First-principles data

β-Ga2O3, Cr replacing Ga (Cr_Ga), Ga octahedral site, q=+1, 2 unpaired spins, no phonon scattering by free carriers, 1E20 cm-3, average over directions by HSE06 (partly with r2SCAN force constants) + T-matrix and Boltzmann transport (remark: the same calculation in r2SCAN missed its lab check on dopants that give free carriers; leaves out scattering by the defect's spin or reorientation; the change in the bonds probably reaches beyond the atoms calculated) => κ_L (300 K, defect mass perturbation only) 16.2 W/(m·K)
4H-SiC, Na replacing C (Na_C), 4H, hexagonal C site, q=+2, 1 unpaired e⁻, Na in a vacancy–interstitial-like position, 1·10²⁰ defects per cm³, free-carrier scattering neglected by PBEsol (partly with r2SCAN force constants) + T-matrix and Boltzmann transport (remark: the same calculation in r2SCAN missed its lab check on dopants that give free carriers; the defect's scattering is probably a little low; leaves out scattering by the defect's spin or reorientation; may not be converged in the phonon mesh; from a small supercell, whose images affect the defect strongly; rough, as a distortion around the defect is nearly unstable; sensitive to a small gap between the defect's levels) => 300 K lattice thermal conductivity k_⊥c 134 W/(m·K), κ_L ∥ c at 300 K 130 W/(m·K)
ZnO, C at an interstitial site (C_i), charge state +1, 1 unpaired electron, free-carrier scattering neglected, directionally averaged by PBEsol (partly with r2SCAN force constants) + T-matrix and Boltzmann transport (remark: the same calculation in r2SCAN missed its lab check on dopants that give free carriers; the defect's scattering is probably a little low; leaves out scattering by the defect's spin or reorientation; from a small supercell, whose images affect the defect strongly; rough, as an atom is too loosely held to be harmonic) => lattice thermal conductivity (LTC) with 1 × 10^17 defects/cm^3 at T = 300 K 46.3 W/(m·K), phononic thermal conductivity at 300 K with 1 × 10¹⁸ defects per cubic centimeter 46.0 W/(m·K), κ_L at 300 K with 1 × 10¹⁹ defects/cm³ 42.8 W/(m·K), κ_latt(300 K) at a defect concentration of 1×10²⁰ cm⁻³ 29.5 W/(m·K), lattice thermal conductivity (LTC) with 1 × 10^21 defects/cm^3 at T = 300 K 12.4 W/(m·K)
rhombohedral GaInZnO4 in R3m, no. 160, Ir replacing Zn (Ir_Zn), ordered model, q = +3, n_def = 1×10²⁰ cm⁻³, without phonon-carrier scattering by PBEsol (partly with r2SCAN force constants) + T-matrix and Boltzmann transport (remark: the same calculation in r2SCAN missed its lab check on dopants that give free carriers; the defect's scattering is probably a little low; the real, disordered material conducts heat much less well) => 300 K lattice thermal conductivity k_⊥c 16.7 W/(m·K), κ_L ∥ c at 300 K 12.8 W/(m·K)
Si, Al at an interstitial site (Al_i), net charge: +2, unpaired electrons: 1, free-carrier scattering omitted by PBEsol (partly with r2SCAN force constants) + T-matrix and Boltzmann transport (remark: the same calculation in r2SCAN missed its lab check on dopants that give free carriers; leaves out scattering by the defect's spin or reorientation) => lattice thermal conductivity (LTC) with 1 × 10^17 defects/cm^3 at T = 300 K 131 W/(m·K), phononic thermal conductivity at 300 K with 1 × 10¹⁸ defects per cubic centimeter 130 W/(m·K), κ_L at 300 K with 1 × 10¹⁹ defects/cm³ 123 W/(m·K), κ_latt(300 K) at a defect concentration of 1×10²⁰ cm⁻³ 92.3 W/(m·K), lattice thermal conductivity (LTC) with 1 × 10^21 defects/cm^3 at T = 300 K 47.3 W/(m·K)
MgO, Pb replacing Mg (Pb_Mg), 1E20 defects/cc, defect charge +2, free-carrier scattering off by HSE06 (partly with r2SCAN force constants) + T-matrix and Boltzmann transport (remark: the same calculation in r2SCAN missed its lab check on dopants that give free carriers) => κ_L (300 K, defect mass perturbation only) 41.8 W/(m·K)
monoclinic HfO2, N replacing O (N_O), threefold O site, charge +4, 1 unpaired electron, N relaxed off the site like an interstitial beside a vacancy, no free-carrier scattering, direction-averaged by HSE06 (partly with r2SCAN force constants) + T-matrix and Boltzmann transport (remark: the same calculation in r2SCAN missed its lab check on dopants that give free carriers; the defect's scattering is probably a little low; leaves out scattering by the defect's spin or reorientation; the host's anharmonic force constants fit less well than usual) => lattice thermal conductivity (LTC) with 1 × 10^17 defects/cm^3 at T = 300 K 13.0 W/(m·K), phononic thermal conductivity at 300 K with 1 × 10¹⁸ defects per cubic centimeter 13.0 W/(m·K), κ_L at 300 K with 1 × 10¹⁹ defects/cm³ 12.5 W/(m·K), κ_latt(300 K) at a defect concentration of 1×10²⁰ cm⁻³ 9.50 W/(m·K), lattice thermal conductivity (LTC) with 1 × 10^21 defects/cm^3 at T = 300 K 4.56 W/(m·K)
tetragonal rutile SnO2, Mg at an interstitial site (Mg_i), charge state +2, free-carrier scattering neglected, defect concentration 1 × 10²⁰ cm⁻³, directionally averaged by HSE06 (partly with r2SCAN force constants) + T-matrix and Boltzmann transport (remark: the same calculation in r2SCAN missed its lab check on dopants that give free carriers; the defect's scattering is probably a little low) => phonon thermal conductivity at 300 K including only the defect's force-constant perturbation and not its mass 32.9 W/(m·K)